## Zr2Ti2VN5 (R-3m), Na_Zr defect, 1 out of 8
OFR2 results
remark: doubtful: the cells may differ in a second way, such as a distortion that only some of them made, so their differences needn't come from the stated change
average DOS within approximately ±0.4 eV of the Fermi level: 0.431 states/eV per atom

## Ga7P4As2Sb (R3m), Si_Ga defect (site 3 of 7), 1 out of 21
SG4 results
remark: doubtful: it includes the strain energy of another functional's geometry
energy of substitution: 1.3 eV

## FeIrGa(10-10) (P-62m), 4.1-Å-thick slab
HSE results
average DOS within approximately ±0.2 eV of the Fermi level: 0.365 states/eV per atom
spin polarization near the Fermi level: -5.57 %
largest on-site spin moment: 3.454 μ_B

## α-TiAu(100), 8.3-Å-thick slab
GGA-PBEsol results
electron work function: 3.8 eV

## YScCSe (P63mc), (11-20) surface, 3.6 Å film
PET-OMat-S (machine-learned potential) results
surface energy: 0.9 J m⁻²

## Ta5GaB2 (Fmmm)
HSE results
average DOS within approximately ±0.4 eV of the Fermi level: 0.337 states/eV per atom

## W2S3Te (C2/m)
r2SCAN+D3(BJ) results
volume per atom: 20 Å^3/atom

## Sr2NiCuAs2 (P-6m2), neutral Cu-on-As antisite (next to 3 Cu), 24-atom cell
GGA-PBEsol results
remark: doubtful
average DOS within approximately ±0.4 eV of the Fermi level: 0.396 states/eV per atom